Compound  Symmetry  System  Method  Remark  Result
CH3-Si(111) (every atop Si site bearing one CH3)  -  etch step (*Si)3Si(CH3) + HF(g) + H2O(g) → (*Si)2SiF(CH3) + *SiH + H2O(g) (HF breaking the Si-Si back bond, with H2O as the proton's relay), supercell cross-section 1.15 nm²  r2SCAN+rVV10  its k-points omit Γ, so the gap may be too wide  slab LUMO energy vs. vacuum after reaction, with any gas-phase product removed -2.78 eV
InGaZnO4 (amorphous, low density, 5.24 g/cm³)  -  Zn atom (bonded to 3 O at 1.86 to 1.97 Å), defect-free, melt-quenched sample 8  HSE06 on r2SCAN geometries  such values missed their lab check; a learned potential made the glass  C_Q(⁶⁷Zn) 53.8 MHz
amorphous In-Zn mixed oxide with a molar In-to-Zn ratio of 1:1  -  O atom (bonded to 2 In and 2 Zn; 3.11 Å from the defect) at an O vacancy (charge +2; the missing O was bonded to 1 In and 3 Zn; nearest metals Zn at 1.9 Å, In at 2.1 Å, Zn at 2.2 Å, Zn at 3.1 Å and Zn at 3.2 Å)  r²SCAN  such values missed their lab check; a learned potential made the glass  C_Q(¹⁷O) -3.14 MHz; electric field gradient asymmetry parameter 0.36
the Σ67 (337)[1-10] symmetric tilt grain boundary in rock-salt TiN  -  -  RPBE  not checked against measurements  separation work 2.16 J/m²
zinc-blende gallium(III) antimonide  -  magnesium incorporated on the gallium sublattice, q = -1  GGA-PBEsol  the host's gap nearly or wholly closes in this functional  radial force constant kr between Mg and each of its 4 nearest Sb neighbours 4.6 eV/Å²
aqueous conversion of [In(C6H12NO4)(H2O)3]²⁺ (capped octahedral, singlet, ligand bound by 2 alcohol OH, 1 amine N and 1 carboxyl O, protonated at coordinated alcohol O ×2) to [In(C6H12NO4)(H2O)2]²⁺ (octahedral, singlet, ligand bound by 2 alcohol OH, 1 amine N and 1 carboxyl O, protonated at coordinated alcohol O ×2)  -  balanced by liquid water; ligand, in any protonation state: bicinate  ωB97M-V/SMD//B3LYP-D4 with no outer waters  not checked against measurements  Gibbs energy change under standard-state conditions at 25 °C 14.7 kJ/mol
amorphous oxide with a metal composition of In:Ga:Zn = 3:1:2  -  In atom (bonded to 6 O at 2.05 to 2.35 Å), defect-free, melt-quenched sample 6  LAK on r2SCAN geometries  such values missed their lab check, which had only other elements; a learned potential made the glass  C_Q(¹¹⁵In) -289 MHz
F on O's site in amorphous Ga-Zn oxide (Ga:Zn = 5:1)  -  at an O site originally bonded to Ga at 1.83 Å, Ga at 1.84 Å, Ga at 1.92 Å  HSE  a learned potential made the glass; not checked against measurements; one site in one model  ΔE for filling V_O with ½F2 (q = 0 → +1, EF = E_CBM, negative if favorable) -2.43 eV; ΔE for filling V_O with ½F2 (q = +2 → +1, EF = E_CBM, negative if favorable) -4.96 eV
molybdenum (Mo)  Im-3m  -  PBEsol + non-self-consistent spin-orbit coupling on rescaled r2SCAN geometries  not checked against measurements  bulk ballistic conductance per unit area along [1-21] at 300 K 1.27 ×10¹⁵ S/m²
methylated amorphous SiO2 (a model of SiOCH), with 2.8 Si-CH3 and 1.4 OH per nm²  -  reaction O-H* + BuCN → O-(BuCN·H)* (BuCN = pentanenitrile), 1.45 nm² cell, gas at 10 Pa  transition-state theory on r2SCAN+rVV10  this method missed its lab check on sticking probabilities; one patch of a glass that a learned potential made; the product can fall back, so it assumes a further step that takes 1 s; the slab may have a lower form  log10 of the site-normalised net rate (s⁻¹) at 150 °C, parallel reactions not considered -15.7; log10 of the site-normalised net rate (s⁻¹) at 250 °C, parallel reactions not considered -12.9; log10 of the site-normalised net rate (s⁻¹) at 350 °C, parallel reactions not considered -11.0; log10 of the site-normalised net rate (s⁻¹) at 450 °C, parallel reactions not considered -10.6
AlH2(N(CH3)3) adsorbed on W(110)  -  -  optB88-vdW//rev-vdW-DF2  the same calculation in rev-vdW-DF2 missed its lab check; some starts fell apart, so it may be short-lived  formation energy taking Al(s), CH4(g), NH3(g) and H2(g) as the reference states -0.70 eV
oxygen vacancy with incorporated sulfur near the interface between amorphous HfO2 and the amorphous InGa3Zn2O8 beneath it  -  at a depth of 0.2 Å in amorphous HfO2 from interface 1  HSE  one site in one model  spin-only total magnetic moment of the supercell, charge state 0 0.00 μ_B; shortest bond distance from the S atom, to a neighbouring Zn, charge state 0 2.316 angstrom; IAO charge on the sulfur atom (q = 0) -0.78 e
amorphous Si3N4, surface groups: 4.3 NH2/nm² + 4.3 NH/nm²  -  reaction N-H* + HfCp2Me2 → N-Hf(C5H5)2Me* + CH4 (HfCp2Me2 = bis(cyclopentadienyl)dimethylhafnium), simulation cell cross-section 1.16 nm²  ωB97M-V//r2SCAN+rVV10  not checked against measurements; its edge-sharing tetrahedra may be unusually reactive; one patch of a glass that a learned potential made; the slab has a lower form  energy change of reaction from isolated reactants to adsorbed products -2.10 eV; energy of the separated products relative to the separated reactants -1.87 eV; by-product desorption energy 0.22 eV
amorphous oxide with a metal composition of In:Ga:Zn = 1:3:2  -  Ga atom (with a share of the trapped electrons; neighbours O at 1.86, 1.89 and 1.90 Å; nearest metal Ga at 2.51 Å; 1.6 Å from the defect) at an O vacancy (charge 0; the missing O was bonded to 1 In and 2 Ga; nearest metals Ga at 1.5 Å, Ga at 1.6 Å, In at 2.7 Å, Zn at 3.3 Å and In at 3.5 Å)  LAK on r2SCAN geometries  such values missed their lab check; a learned potential made the glass  quadrupole interaction constant C_Q of the ⁷¹Ga nucleus -16.8 MHz; electric field gradient asymmetry parameter 0.40
clean m-HfO2(-111)  -  F atom (in F5Mo; bonded to Mo, and to 2 Hf of the surface) of the adsorbed product of the step MoF6 → MoF5* + F*, surface coverage 0.76 nm⁻²  r2SCAN ΔSCF on r2SCAN+rVV10 geometries  not checked against measurements; the product may have lower forms  F 1s XPS chemical shift referenced to the F atom bonded to Mo in the free MoF6 molecule -2.94 eV; F 1s binding-energy shift excluding final-state relaxation, relative to F bound to Mo in gaseous MoF6 -1.81 eV; final-state effect on the F 1s core-electron binding energy shift from F bonded to Mo in gaseous MoF6 -1.13 eV
amorphous oxide with a metal composition of In:Ga:Zn = 2:1:1  -  O atom (bonded to 2 Ga and 1 Zn at 1.86 to 1.95 Å), defect-free, melt-quenched sample 4  r2SCAN with semicore states  such values missed their lab check; a learned potential made the glass  C_Q(¹⁷O) 4.51 MHz
clean Ru(0001) surface  -  (1-ethyl-1,4-cyclohexadiene)(ethylbenzene)ruthenium adsorbed, simulation cell cross-section 1.01 nm²  RPBE//r2SCAN+rVV10  not checked against measurements; crowded by its periodic images; the adsorbed molecule has a nearly broken bond  adsorption energy for molecular (undissociated) adsorption, negative if favorable 0.35 eV
polar orthorhombic (Pca21) Hf0.5Zr0.5O2 with Al on 12.5% of the cation sites and F on 6.25% of the anion sites  -  no applied stress, one quasirandom Hf14Zr14Al4O60F4 supercell, single-domain homogeneous reversal by way of the T phase (P4_2/nmc)  r2SCAN+rVV10  a more distorted form of the stress-free polar phase is lower; the tetragonal structure is distorted  mean anion travel with respect to the cation sublattice 0.403 angstrom; effective charge of an anion over its travel -1.87 e
an As dangling bond (backed by one As, one Ga and one In) near the interface of Al2O3 on As-terminated In0.5Ga0.5As(001)  -  1.4 Å into the In0.5Ga0.5As from interface 2, the lower As-terminated (001) face of In0.5Ga0.5As against Al2O3, total charge 0, reaction: As• + NH3 → As-NH2 + H  r²SCAN  one path at one site in one model; the bonds that change differ from those named; the released atom ends up bonded, not free; the products have a lower arrangement; not checked against measurements  EFS − E(DB⁰) − E(NH3, gas) -0.53 eV
the Σ67 (337)[1-10] symmetric tilt grain boundary in fluorite CoSi2  -  -  r2SCAN + Landauer transport  this method missed its lab check on pure metals' clean boundaries; a lower structure may exist; may depend on the cell's size; the boundary changed form in its last relaxation  resistance–area product (RA) 1.46 fΩ m²; average reflection probability R 54.1 %; Landauer conductance per unit cross-sectional area 0.3707 ×10¹⁵ S/m²
Re–Br bond in gas-phase ReBr  -  -  ωB97M-V//ωB97X-D3(BJ)  not checked against measurements; includes a large, rough spin-orbit shift; a ground state's spin is unsure  bond dissociation energy at 0 K 2.32 eV
amorphous In-Ga-Zn oxide (In:Ga:Zn = 5:1:6)  -  Zn atom (bonded to 5 O; to 4 O without the defect; 2.45 Å from the defect) at interstitial H (charge -1; as a hydroxyl; nearest metals Zn at 2.4 Å, Zn at 2.5 Å, Zn at 2.5 Å, Ga at 2.7 Å and In at 2.8 Å)  r²SCAN  such values missed their lab check; a learned potential made the glass; it may ionize in a larger cell; metals trap two of the electrons, and in HSE06 such forms are almost never as stable as charge +1; includes a lasting rearrangement of the glass  C_Q(⁶⁷Zn) 6.2 MHz; electric field gradient asymmetry parameter 0.50
copper (Cu)  Fm-3m  unsupported (111) film with a thickness of 3.1 nm, made, thickness: 15 atomic layers, top-side adsorbate: ordered N at 9 atoms/nm², temperature: 300 K, transport direction: [1-21]  r²SCAN  not checked against measurements; the adsorbed layer is unstable against desorbing as molecules  width-normalised ballistic conductance for a chemical potential shift of -0.2 eV 37.0 G₀/nm; width-normalised ballistic conductance for a chemical potential shift of -0.1 eV 37.3 G₀/nm; width-normalised ballistic conductance for a chemical potential shift of +0.1 eV 35.9 G₀/nm; width-normalised ballistic conductance for a chemical potential shift of +0.2 eV 33.9 G₀/nm
amorphous In-Zn mixed oxide with a molar In-to-Zn ratio of 1:3  -  O atom (neighbours Zn at 1.91 Å (which has 3 O), Zn at 2.00 Å (4 O), Zn at 2.01 Å (4 O), In at 2.14 Å (5 O); 3.08 Å from the defect) at an O vacancy (charge +2; the missing O was bonded to 2 In and 2 Zn; nearest metals In at 2.2 Å, Zn at 2.5 Å, Zn at 2.5 Å, In at 2.7 Å and In at 3.2 Å)  LAK ΔSCF on r2SCAN geometries  not checked against measurements; a learned potential made the glass; without the cell's charged background, about 0.2 eV higher per unit of positive charge  oxygen 1s core-level binding energy minus its mean value in the film without defects 0.50 eV